As measured, NdNaP4O12 (P21/c) has a density of 3.45 g/cm³.
Task: estimate the DFT-r2SCAN result for NdNaP4O12 (P2_1/c, no. 14).
Answer: shear modulus 35.0 GPa, Young's modulus 85.3 GPa, Poisson ratio 0.22, density 3.40 g/cm³, hydrostatic bulk modulus 49.9 GPa and universal anisotropy index 0.31

Q: What does DFT-r2SCAN give for Zr2Ti2SbAs (I4mm)?
A: The states at Fermi level with spin-orbit coupling is 0.52 per eV per atom.

Task: estimate the DFT-r2SCAN result for ZnZr2C (R-3m, no. 166).
Answer: volume 16.7 Å³/atom

Q: What does r²SCAN+rVV10 give for Pu2BiCs3Te6 (C2/m, no. 12)?
A: The formation energy is -1.22 eV/atom.

Task: estimate the DFT-r2SCAN result for RuMoNb4 (P4/mmm, no. 123).
Answer: width of hyperbolic range 0.00 eV and mean interband ε2 from 800 to 2500 nm 51

Q: What does r²SCAN with spin–orbit coupling give for Ag2LiBr2Cl (Cmc2_1, no. 36)?
A: The valence spin splitting is 5 meV, the valence spin splitting coefficient α is 0.16 eV Å and the conduction spin splitting is 0.00 meV.

Q: What does DFT-r2SCAN give for MgRu2Ge2 (P4/mbm)?
A: The states at the Fermi level is 0.35 per eV per atom.

Q: What does r²SCAN+rVV10 give for SnLa2As (Cmcm, no. 63)?
A: The reflectance (450 nm) is 38 %, the reflectance (550 nm) is 40 %, the reflectance (633 nm) is 39 % and the reflectance (650 nm) is 39 %.

Q: What does DFT-r2SCAN give for YbGa5 (I4/mmm)?
A: The resistivity times mean free path along worst axis is 44.2 ×10⁻¹⁶ Ω m².

Task: estimate the DFT-r2SCAN result for Ir5RuNb6 (C2/m, no. 12).
Answer: mean Bader basin volume (Nb) 12.8 Å³, mean Bader basin volume (Ru) 17.1 Å³ and mean Bader basin volume (Ir) 19.2 Å³

Task: estimate the DFT-r2SCAN result for the 193Ir Mössbauer spectrum of Y5RhIr4 (P4/mmm).
Answer: mean isomer shift against Ir metal 1.41 mm/s

Q: What does DFT-r2SCAN give for Rb2MgHgF6 (Fm-3m)?
A: The bulk over shear modulus is 2.58, the longitudinal sound speed is 4.37 km/s, the transverse sound speed is 2.21 km/s, the mean sound speed is 2.48 km/s, the Debye temperature is 294 K and the minimum lattice thermal conductivity is 0.78 W/(m K).

Task: estimate the r²SCAN+U result for FeCoLi4O6 (P1, no. 1).
Answer: distance to the next valence band of its spin 0.56 eV

Q: What does DFT-r2SCAN give for Li3MnCr2Se6 (C2/m)?
A: The calculated band gap is 0.00 eV.

Q: What does r²SCAN+U give for LiCrPO5H (P-1, no. 2)?
A: The hole mass (at 8° from b) is 1.7 m_e, the hole mass (at 20° from [111]) is 4.1 m_e and the hole mass (at 10° from [10−1]) is 46 m_e.

Q: What does r²SCAN+rVV10 shifted to the HSE06 gap give for Pr2GeI2 (P-3m1, no. 164)?
A: The refractive index at long wavelengths is 3.68, the electronic permittivity is 13.6, the refractive index at 589 nm is 2.09, the birefringence at long wavelengths is 1.135, the birefringence at 589 nm is 1.251 and the onset of direct absorption at 1 per μm is 0.68 eV.

Task: estimate the DFT-r2SCAN result for Y4Ru3Au (P4/mmm).
Answer: resistivity times mean free path along worst axis 16.2 ×10⁻¹⁶ Ω m²

Q: What does r²SCAN+rVV10 give for AcInRb2Cl6 (P2_1/c, no. 14)?
A: The formation energy is -2.24 eV/atom.

Task: estimate the DFT-HSE06 result for Sn2GaRbF8 (P-1, no. 2).
Answer: calculated band gap 4.39 eV

Task: estimate the DFT-r2SCAN result for Zn2Au3Cu2 (C2/m, no. 12).
Answer: volume 15.2 Å³/atom

Task: estimate the r²SCAN+U+rVV10 result for VK2Cl6 (Immm, no. 71).
Answer: mean Bader charge (K) 0.89 e, mean Bader charge (V) 1.95 e and mean Bader charge (Cl) -0.62 e

Q: What does DFT-r2SCAN give for IrAgF6 (R-3, no. 148)?
A: The field gradient Vzz (Ag) is 2.59 ×10²¹ V/m², the field gradient's asymmetry (Ag) is 0.65, the field gradient Vzz (F) is 17.9 ×10²¹ V/m² and the field gradient's asymmetry (F) is 0.43.

Q: What does DFT-r2SCAN give for Ga3AgPd4La2 (P-4m2, no. 115)?
A: The elastic constant (C11) is 118 GPa, the elastic constant (C12) is 80.7 GPa, the elastic constant (C13) is 107 GPa, the elastic constant (C33) is 118 GPa, the elastic constant (C44) is 28.9 GPa and the elastic constant (C66) is 8.9 GPa.

Q: What does DFT-r2SCAN give for SnSc6S4 (Cmcm, no. 63)?
A: The reflectance (450 nm) is 37 %, the reflectance (550 nm) is 39 %, the reflectance (633 nm) is 58 % and the reflectance (650 nm) is 60 %.

Q: What does DFT-r2SCAN give for Cu2KRbF8 (I-4, no. 82)?
A: The energy above hull is 64 meV/atom, the cohesive energy is 3.51 eV/atom and the density is 3.76 g/cm³.

Task: estimate the r²SCAN+U result for MgZnV2O6 (Cm).
Answer: Curie Weiss temperature 27 K

Q: What does DFT-r2SCAN give for Zn2IrMg (I4/mmm, no. 139)?
A: The nearest neighbours (Mg–Ir) is 2.69 Å and the nearest neighbours (Zn–Zn) is 2.69 Å.

Task: estimate the DFT-r2SCAN result for CuAg2Au8 (C2/m).
Answer: interband ε2 (0.5 eV) 69, interband ε2 (0.75 eV) 22, interband ε2 (1 eV) 8.5, interband ε2 (1.25 eV) 4.4, interband ε2 (1.5 eV) 2.6 and interband ε2 (2 eV) 2.8

Q: What does DFT-r2SCAN give for Ta2Nb3Al (Cmmm)?
A: The mean Bader basin volume (Ta) is 18.7 Å³, the mean Bader basin volume (Nb) is 17.6 Å³ and the mean Bader basin volume (Al) is 15.7 Å³.

Q: What does DFT-r2SCAN give for AuSr (Pnma, no. 62)?
A: The unscreened plasma energy of free electrons is 3.55 eV, the least unscreened plasma energy over polarisations is 3.05 eV, the lowest plasmon is 7.52 eV, the plasmonic quality −ε1/ε2 at 633 nm is 0.93, the sunlight absorbed by an opaque piece is 41 % and the daylight through a 10 nm film is 56 %.

Q: What does DFT-r2SCAN give for CuPt3B (C2/m, no. 12)?
A: The volume is 13.8 Å³/atom.

Task: estimate the DFT-r2SCAN result for Zn6Cu5Ir (Cmmm, no. 65).
Answer: colour CIELAB (L*) 83, colour CIELAB (a*) 3, colour CIELAB (b*) 11 and colour CIELAB (C*) 11